First-principles data

* amorphous multicomponent oxide with In, Ga and Zn cations in a mole ratio of 1:3:6, O atom (bonded to 1 Ga and 3 Zn; 2.93 Å from the defect) at interstitial H (charge +1; as a hydroxyl; nearest metals Zn at 2.3 Å, Zn at 2.4 Å, Zn at 2.5 Å, Ga at 2.8 Å and Zn at 2.8 Å): LAK on r2SCAN geometries (remark: such values missed their lab check; a learned potential made the glass) quadrupole coupling C_Q of ¹⁷O -3.66 MHz
* hydroxylated α-Al2O3(0001), with 15.3 bridging OH per nm², band of the antisymmetric C-H stretch of CH3 bonded to C (mixed with the C-H stretch of CH2 bonded to two C; 2 modes per cell) at the reacting site after the step O-H* + Si(nPr)Cl3 → O-Si(nPr)Cl2* + HCl, 1.4 nm² cell: PBEsol (remark: not checked against measurements; the product may have lower forms; rough, from few k-points) infrared intensity (per cell, summed over both in-plane directions) 12 km/mol
* nickel monosilicide (space group Pnma, no. 62), F randomly substituted for Si, 12.0 defects per 100 lattice sites, i.e. 24% of the Si sublattice: r2SCAN on PBEsol geometries (remark: the lattice partly rebuilt itself on relaxing; a cell changed shape, which a film might not allow; not fully relaxed) density of states at the Fermi level 0.37 states/(eV atom)
* Ti2AlN (space group P63/mmc), interstitial C, C takes a site of N and pushes that atom out, under 1 bar each of CH4 and H2, if no compound forms: PBEsol on rescaled r2SCAN geometries (remark: not checked against measurements; the lowest interstitial has a host atom off its site, which may take a high barrier to reach; in the undisturbed crystal it would dissolve less, bind to vacancies more strongly and perhaps move faster) log10 of the solubility in C atoms per host atom (100 °C) -15.7, log10 of the solubility in C atoms per host atom (400 °C) -6.3
* TiSi2O6 (amorphous), one Ar atom: PBE0-D3(BJ) on r2SCAN+rVV10 geometries (remark: not checked against measurements; a learned potential made the glass; in some cells counted from a lower form of the glass) solution energy at the lowest site (from the free gas, negative if bound, median over 5 cells) -0.23 eV
* clean rutile GeO2 (110) surface, ordered monolayer of the thiol C8H18S (R-SH → RS* + H*, R = octyl, H* on a surface anion), packing density 3.74 molecules/nm², 2 per supercell: rev-vdW-DF2 (remark: this kind of calculation missed its lab check; sensitive to the slab's thickness) monolayer thickness (from the uncoated surface's top atom to the molecules', not counting H) 7.7 Å
* hafnium diboride (space group P6/mmm, no. 191), Re interstitial: optB86b-vdW on r2SCAN geometries (remark: not checked against measurements; may not be converged with the cell's size; it pushes an atom of B off its site) solution energy (against bulk Re) 11.79 eV
* the reaction AlH3(N(CH3)3)* → AlH2(N(CH3)3)* + H* on Rh(111) precovered with 1.9 acac per nm², 1.57 nm² cell, acac: acetylacetonate: harmonic transition-state theory on rev-vdW-DF2 (remark: this method missed its lab check on clean surfaces' barriers; it may split as it lands; may be too fast, as any rise to the separated fragments isn't counted) log10 of the forward rate constant in s⁻¹ (200 °C) 13.0, log10 of the forward rate constant in s⁻¹ (300 °C) 13.1, log10 of the forward rate constant in s⁻¹ (400 °C) 13.1
* bare m-ZrO2(-111) surface, F atom (bonded to S, and to Zr of the surface) of intact adsorbed SF6, coverage 0.75 × 10¹⁴ cm⁻²: HSE06 ΔSCF on r2SCAN+rVV10 geometries (remark: its lab check passed, but had no case like this; less sure, as electrons probably drifted into a level that the hole pulls down) core-level F 1s binding energy (from the vacuum level of the adsorbate-free surface, calibrated to one measured line) 694.16 eV
* rhombohedral LAO (space group R-3c, no. 167), Si incorporated on the Al sublattice complexed with a H interstitial, lowest-energy configuration for each charge state: HSE06 (remark: rough, as the host's stress is far from linear; it may have changed its form; not checked against measurements) change in formation energy at +1% strain under uniaxial stress along [100] in the most favourable orientation (charge 0) -185 meV
* amorphous multicomponent oxide with In, Ga and Zn cations in a mole ratio of 10:1:1, O atom (neighbours In at 2.08 Å (which has 3 O), In at 2.12 Å (5 O), In at 2.26 Å (5 O), In at 2.52 Å (6 O); 2.87 Å from the defect) at an O vacancy (charge 0; the missing O was bonded to 4 In; nearest metals In at 1.4 Å, In at 2.1 Å, In at 2.2 Å, In at 2.5 Å and In at 3.8 Å), broadening = 1 eV, energy calibrated to expt. ZnO peak: LAK with a full core hole on r2SCAN geometries (remark: not checked against measurements; a learned potential made the glass; it may ionize in a larger cell) peak cross-section of the O K-edge absorption (1st of 3 peaks) 0.77 Mb, peak cross-section of the O K-edge absorption (2nd of 3 peaks) 0.95 Mb, peak cross-section of the O K-edge absorption (3rd of 3 peaks) 0.66 Mb
* (111) face of germanium with one hydrogen atom chemisorbed on each outermost atom, band of the symmetric Hf-N stretch of N bonded to two C and Hf (mixed with the rock of CH3 bonded to N; symmetric N-C stretch of CH3 bonded to N; one mode per cell) at the reacting site after the step Ge-H* + Hf(NMe2)4 → Ge-Hf(NMe2)3* + HNMe2, 1.2 nm² surface cell: r2SCAN+rVV10 (remark: not checked against measurements; the product may have lower forms) infrared intensity (per cell, field normal to the surface) 1.3 km/mol
* amorphous Ga-Zn-O with Ga:Zn = 2:1, O atom (bonded to 2 Ga and 1 Zn; 2.82 Å from the defect) at an O vacancy (charge 0; the missing O was bonded to 2 Ga and 1 Zn; nearest metals Ga at 1.4 Å, Ga at 1.5 Å, Zn at 2.1 Å, Zn at 3.1 Å and Ga at 3.1 Å): LAK on r2SCAN geometries (remark: such values missed their lab check; a learned potential made the glass) quadrupole coupling C_Q of ¹⁷O 5.64 MHz
* magnesium aluminum oxide (space group Fd-3m, no. 227), spinel-type structure, shear on the (111) plane in the [1-10] direction, remaining stresses relaxed to zero: r2SCAN (remark: not checked against measurements; approximate; only a few wavevectors were tested) true stress at the first instability (by a soft phonon) 13.9 GPa, engineering shear strain at the first instability 27.8 %
* CH3CH2CHC adsorbed on Ir(100): rev-vdW-DF2 net Bader charge on the adsorbate -0.34 e, work function change on adsorption (one adsorbate per 1.19 nm²) -0.56 eV, highest harmonic wavenumber of the adsorbate 3018 cm-1
* elementary step Ru(C2H5)F4* → RuF4* + C2H5* on RuAl(110) with mixed Al/Ru termination: harmonic transition-state theory on rev-vdW-DF2 (remark: this method missed its lab check on barriers; only an estimate, as no saddle converged) log10 of the forward rate constant in s⁻¹ (200 °C) -0.5, log10 of the forward rate constant in s⁻¹ (300 °C) 1.9, log10 of the forward rate constant in s⁻¹ (400 °C) 3.6, log10 of the backward rate constant in s⁻¹ (300 °C, per site at unit coverages) -1.5
* monoclinic hafnia (space group P2_1/c, no. 14), Nb incorporated on the Hf sublattice complexed with a H interstitial, charge +1, spin 1/2, about C1 symmetry, nucleus: Hf with 7 O at 2.04 to 2.24 Å, 3.38 Å from the atom with the most spin: PBEsol on HSE06 geometries (remark: hardly checked against measurements for such a metal; the isotropic part lacks core polarization) isotropic ¹⁷⁷Hf hyperfine coupling a 23.4 MHz, axial ¹⁷⁷Hf hyperfine coupling b (A∥ = a + 2b) -0.49 MHz
* V_Si near the interface of ZrO2-capped SiO2 on Si(001), at a depth of 7.2 Å in the Si from interface 1, between its upper (001) surface and SiO2, site bound to 4 Si: HISS (remark: one site in one model; a nearby site is lower; a lower state of another sort isn't counted; the same calculation in HSE06 missed its lab check) effective correlation energy U (charge +1) 0.59 eV
* the reaction Ru(PhEt)(chd)* → Ru(cyclo[C(CH2CH2)CHCHCHCHCH])(chd)* + H* on Ru(10-15) precovered with 5.9 O per nm², 1.69 nm² cell, PhEt: ethylbenzene, chd: 1,3-cyclohexadiene: harmonic transition-state theory on rev-vdW-DF2 (remark: this method missed its lab check on clean surfaces' barriers; a bond is so stretched that an adsorbate may be little more than its pieces; the layer rearranges into a higher form than its reference, and a lower one may exist; the search may have missed a lower arrangement of the layer; may be too fast, as any rise to the separated fragments isn't counted) log10 of the forward rate constant in s⁻¹ (200 °C) 6.9, log10 of the forward rate constant in s⁻¹ (300 °C) 7.9, log10 of the forward rate constant in s⁻¹ (400 °C) 8.5
* Zn_2 cluster on Si(100)-(2×1) with H on both dimer atoms, one apiece, lowest-energy structure lying parallel to the surface: r2SCAN+rVV10 shortest Zn-Zn distance within the cluster 2.69 Å, shortest distance to a surface H atom 2.80 Å, net Bader charge on the cluster 0.21 e, net Hirshfeld spin moment on the cluster 0.0 μB, adhesion energy against the free cluster frozen in this shape (positive if bound) 0.72 eV
* outward diffusion of F at the Si-terminated hexagonal MoSi2(10-11) surface, the most weakly bound atom of an adsorbed layer of 5.6 F atoms/nm² (4 per cell), with the others left on the surface, from its most stable site up to 2.15 Å deep to that on the surface: BEEF-vdW on rescaled rev-vdW-DF2 geometries (remark: not checked against measurements; metastable, as a structure with a displaced host atom lies lower; the saddle leads to a state with another adatom moved; not the effective barrier, as the route passes a lower minimum that would trap the atom) energy of the saddle point relative to the starting site (without zero-point energy) 0.22 eV
* ordered Ga0.875Al0.125As (space group F-43m, no. 216), Se incorporated on the As sublattice, ordered alloy, 16e Wyckoff site, mixed Al1Ga3 coordination shell, average bond length 2.45 Å: DD-RSH-CAM (remark: a further charge may be stable; this method missed its lab check) highest stable charge 1 e, lowest stable charge 0.00 e
* SiCl2N(CH3)2 adsorbed on the Si/Ti termination of Ti5Si3(0001): rev-vdW-DF2 (remark: the program warned about an electronic state) shortest bond from adsorbate N to surface Ti 2.35 Å, shortest bond from adsorbate Si to surface Ti 2.54 Å, shortest bond from adsorbate Cl to surface Ti 2.66 Å, C-N bond length within the adsorbate 1.48 Å, N-Si bond length within the adsorbate 1.79 Å, Si-Cl bond length within the adsorbate 2.17 Å
* amorphous In-Zn-O with In:Zn = 1:5, O atom (bonded to 1 In and 3 Zn; to 2 In and 2 Zn without the defect; 3.63 Å from the defect) at interstitial H (charge -1; as H on metal; nearest metals Zn at 1.7 Å, In at 1.9 Å, Zn at 2.7 Å, Zn at 2.8 Å and Zn at 3.0 Å): HSE06 on r2SCAN geometries (remark: such values missed their lab check; a learned potential made the glass; usually not the lowest form at this charge; includes a lasting rearrangement of the glass) quadrupole coupling C_Q of ¹⁷O 2.33 MHz
* Cl on O's site in amorphous InGaZnO4 of low density (5.24 g/cm³), at an O site originally bonded to Ga at 1.82 Å, Ga at 1.89 Å, Zn at 2.03 Å: HISS (remark: a learned potential made the glass; not checked against measurements; one site in one model) Fermi level, counted upwards from the conduction band minimum, at which the ion takes two electrons and parts into a neutral O vacancy and a distant ion (charge +1) 0.65 eV
* Si dangling bond backed by N_2O, with added Br, in the interface region of Si4O5N2 on a Si(001) substrate, distance from interface 1 into the amorphous Si4O5N2: 4.1 Å: HSE06 (remark: one site in one model; the site was built around H, so may be tight; a lower structure may be missing; not checked against measurements) binding energy (positive if bound) relative to a free Br atom (charge 0 before and after) 1.31 eV, binding energy (positive if bound) relative to a free Br atom (Fermi level at the VBM of Si) 1.31 eV, binding energy (positive if bound) relative to a free Br atom (Fermi level at mid-gap of Si) 1.31 eV, binding energy (positive if bound) relative to a free Br atom (Fermi level at the CBM of Si) 1.31 eV
* heavily Se-doped In2O3 (Ia-3) with 3.12% substitution on the In sublattice (9.5×10²⁰ cm⁻³), neutral impurity under periodic boundary conditions, site surrounded by 6 O, site-symmetry group 1, cell held at the undoped r2SCAN lattice, without spin-orbit coupling: LAK on r2SCAN geometries (remark: not checked against measurements; another form is close in energy, and other methods may prefer it) Fermi level above the conduction band edge (undoped host with as many electrons in jellium) 1.174 eV
* alpha-cristobalite SiO2 (101) surface carrying 4.9 × 10¹⁴ single silanols/cm², band of the Si-O stretch of OH bonded to Si (mixed with the motion of the slab's own bonds; the lower in wavenumber of 2 such; 2 modes per cell) at the reacting site after the step O-H* + SiMe3(OMe) → O-SiMe2(OMe)* + CH4, 1.6 nm² surface cell: r2SCAN+rVV10 (remark: the product may have lower forms) mean length of the stretching bonds 1.624 Å, Cartesian force constant between the bond's two atoms (along the bond) 26.9 eV/Å², share of the named motion in the band 69 %
* SiO2 on polar-face GaN, Si atom (bonded to 3 O at 1.58 to 1.60 Å and 1 F at 1.68 Å; bonded to the added F; 2.0 Å into the amorphous SiO2 from the interface at the Ga face (0001) of GaN) at an O vacancy with added F (charge 0; spin moment 1 μB; 1.0 Å into the amorphous SiO2 from the interface at the Ga face (0001) of GaN) in a stack: HSE06 ΔSCF (remark: atoms' shifts narrowly missed their lab check; one small model of the interface; the mean of any spin-split line; the frozen core made Si's shifts 12% too large in test molecules) core-level Si 2p binding-energy shift (relative to the same atom without the defect) 0.94 eV
* F⁻ attack on a SiH2F-GeH3 cluster representing SiGe with Si–Ge bond rupture in aqueous medium, explicit solvation by 3 further H2O, 1 mol dm⁻³ etchant, by an associative mechanism: ωB97M-V/SMD//B3LYP-D4 (remark: this method missed its lab check; the change with temperature is unreliable; ωB97M-V's barriers for Ge and SiGe are far above those from measured etch rates) Gibbs energy barrier at 80 °C (largest rise from the reactants or any minimum reached first) 41.7 kJ/mol, log10 of the Eyring rate per bond in s⁻¹ (80 °C, 1 mol/L of etchant) 6.7
* β-Si3N4(0001) with 6.0 NH2 and 6.0 NH per nm², band of the rock of NH2 bonded to Si (mixed with the motion of the slab's own bonds; Si-N stretch of NH2 bonded to Si; the higher in wavenumber of 2 such; 5 modes per cell) at the reacting site before the step N-MoF5* + N2H4 → N-MoF4(NHNH2)* + HF (earlier: MoF6 binds at N-H and loses F as HF; one surface proton had also moved), 1.5 nm² cell: rev-vdW-DF2 (remark: such values missed their lab check in r2SCAN+rVV10) harmonic wavenumber (intensity-weighted mean) 850 cm-1
* the gas-phase dissociative ionization e⁻ + Ti(CH2tBu)Cl3 → Ti(CH2tBu)Cl2⁺ (rearranged) + Cl + 2 e⁻: ωB97M-V//ωB97X-D3(BJ) (remark: not checked against measurements) thermochemical threshold energy at 0 K 11.19 eV